Computed values

| compound | system | functional | remark | result |
|---|---|---|---|---|
| amorphous Si2N2O with 1.7 NH2, 3.4 OH and 3.4 NH per nm² | recoil ejection of H from the surface, kick along the outward normal to the H atom, which has 1 H-N bond to the surface and is outermost, 1.18 nm² cell at 0 K, one trajectory after a recoil of 5.65 eV | r2SCAN molecular dynamics | a learned potential made the glass | force pulling the H back (at 1.74 fs) 5.30 eV/Å; force pulling the H back (at 4.13 fs) 4.46 eV/Å; force pulling the H back (at 8.95 fs) 0.58 eV/Å; force pulling the H back (at 16.71 fs) -0.02 eV/Å; force pulling the H back (at 24.72 fs) 0.00 eV/Å; force pulling the H back (at 31.74 fs) 0.01 eV/Å |
| rearranged form of amorphous Al2O3 with OH | recoil ejection of H from the surface, kick along the outward normal to the H atom, which has 1 H-O bond to the surface and is outermost, 1.11 nm² cell at 0 K, one trajectory after a recoil of 6.896 eV | r2SCAN molecular dynamics | a learned potential made the glass | force pulling the H back (at 1.53 fs) 4.92 eV/Å; force pulling the H back (at 3.38 fs) 5.07 eV/Å; force pulling the H back (at 6.3 fs) 2.28 eV/Å; force pulling the H back (at 11.68 fs) 0.40 eV/Å; force pulling the H back (at 19.29 fs) 0.06 eV/Å |